Ta5Mn4Ni (P4/mmm) by HISS => calculated band gap 0.00 eV
In₂Hf₂C (No. 166), (0001) biaxial strain, ε = -1.5% by r2SCAN+SOC => calculated band gap 0.00 eV
pyrite PtN₂, +1.5% uniaxial deformation along [001] by HSE06 => calculated band gap 2.51 eV
KSmTe2 (R-3m) by PBEsol+SOC => calculated band gap 0.00 eV
Rb2SrSn2S4 (C2/m) by WC => calculated band gap 0.86 eV
Ba2CdO3 (I4/mmm), on the lattice of Sr2CdO3 by HSE12 => calculated band gap 3.57 eV
In₄IrSc₅ (No. 123) by HSE06 => calculated band gap 0.00 eV
Cu2CdGeSeS3 (P1) by B3PW91 => calculated band gap 1.72 eV
W2VSnS8 (Imm2), -1.5% biaxial strain in the (010) plane by HSE12s => calculated band gap 0.00 eV
SnMnTlKI₆ (No. 146) by PBEsol => calculated band gap 0.89 eV
RuO4 (C2/c), -3% biaxial strain in the (100) plane, other dimensions held by GW (G0W0 from r2SCAN) => calculated band gap 4.55 eV
TaScO₄ (No. 65), +2% uniaxial deformation along [010] by B3LYP => calculated band gap 4.10 eV
SnCa₄GeS₆ (No. 12) by revTPSS => calculated band gap 1.55 eV
Ga₂ScLuO₆ (No. 147) by HSE06 => calculated band gap 4.53 eV
Rb2MgHgF6 (Fm-3m) by HSE06 => calculated band gap 4.94 eV
Al₄Co₃Rh (No. 123), +2.25% uniaxial deformation along [001] by HSE06 => calculated band gap 0.00 eV